{"compound": "GaAlB₂As₄", "space_group": "#38", "method": "PBEsol on HSE06 bands + SOC", "isotropically averaged hole mobility (T = 300 K) [cm2/V·s]": 1099}